Computed values

Arsenic substituting for oxygen ($\mathrm{As_{O}}$) in tetragonal ZrO$_{2}$ was studied in HSE06 (remark: an unsure finite-size correction; the host's gap may be too narrow; not checked against measurements), where its (7+/5+) CTL above the VBM equals 3.29 eV and its (7+/5+) CTL below the CBM equals 2.45 eV.
A vacancy–hydrogen defect pair ($\mathrm{V_{Zn}}$–$\mathrm{H_{i}}$) in InGaZnO$_{4}$ [P2/m, #10] (cation-ordered structure, total magnetic moment 1 μB for q = +2 and 0 μB for q = +1) was studied in HISS (remark: this method missed its lab check), where its (2+/+) CTL above the VBM equals 0.83 eV and its (2+/+) CTL below the CBM equals 3.21 eV.